crystal	space group	system	functional	remark	result	measured
Ba2SrMnSO5	I4mm	-	PBEsol	-	largest on-site spin moment 1.442 Bohr magnetons	-
rhombohedral Zr3TaC2N2	#166	-	PBEsol	-	electronic DOS in a window of about ±0.4 eV centered on the Fermi energy 0.296 states/eV per atom	-
Mg4Ag3In	P4/mmm	-	PBEsol	-	electronic DOS in a window of about ±0.4 eV centered on the Fermi energy 0.281 states/eV per atom	-
GaAl4NAs4	Cm	-	SevenNet-l3i5 (machine-learned potential)	-	GH 31.35 GPa; Young's modulus (Voigt–Reuss–Hill average) 82.61 GPa; isotropic Poisson ratio (VRH) 0.318	-
trigonal Nb2VCN2	#156	fluorine incorporated on the carbon sublattice (F_C) (6-fold site), 1 of 8 replaced	HSE06	-	electronic DOS in a window of about ±0.4 eV centered on the Fermi energy 0.267 states/eV per atom	-
monoclinic V2Te3	#12	-	rVV10	-	V/N 25 Å3/atom	-
LaIrGeN	-	(100)-oriented film, ≈10-Å-thick layer, indices in the ordered crystal's lattice basis	MS-PBEl	-	calculated band gap Eg 0.0 eV	-
ZnSnSb2	I-42d	P substituting for Sn, 1 in 8	PBEsol	doubtful	substitutional energy 1.0 eV	-
monoclinic titanium trisulphide	#11	iron incorporated on the titanium sublattice (Fe_Ti), 1 of 8 replaced	HSE06	-	calculated maximum bandgap in the neighbourhood of the Fermi energy 1.342 eV; calculated HOMO-LUMO energy gap ΔEHL 1.342 eV	undoped TiS3 (P21/m): band gap = 1.3 eV
monoclinic Li2HgHF6	#12	neutral fluorine vacancy defect (Vac_F) (next to 1 Hg and 2 Li), 30 atoms per supercell, pure elements as reference	PBEsol	-	E_f 1.0 eV	-
orthorhombic GeCu2O4	#70	molybdenum incorporated on the germanium sublattice (Mo_Ge), 1 of 4 replaced	r2SCAN	-	total spin magnetic moment of the cell 0.000 Bohr magnetons; largest on-site spin moment 0.581 Bohr magnetons	-
Sc3Cu4Sn2	P31m	Pt substituting for Cu (9-fold site), 1 in 12	r²SCAN+rVV10	-	electronic DOS in a window of about ±0.4 eV centered on the Fermi energy 0.552 states/eV per atom	-
tetragonal Zr8RhPd3	#123	platinum incorporated on the palladium sublattice (Pt_Pd) (site 2 of 2), 1 of 12 replaced	r2SCAN	-	lattice constant a 3.322 angstrom; c 21.57 angstrom; average distance from the impurity site to the 8 nearest atoms 2.892 angstrom; relative change in volume per atom -0.033 %	-
monoclinic Ta6WMo5	#12	titanium incorporated on the molybdenum sublattice (Ti_Mo) (site 3 of 3), 1 of 10 replaced	HSE06	doubtful: it includes the strain energy of another functional's geometry	substitutional energy 0.4 eV	-
tetragonal ReGaSi	#129	-	PET-OMat-S (machine-learned potential)	-	V/N 14 Å3/atom	-
MgZnO2	Pmc21	(010) surface, 16.8 Å film	r2SCAN	-	E_vac − E_CBM 3.1 eV	-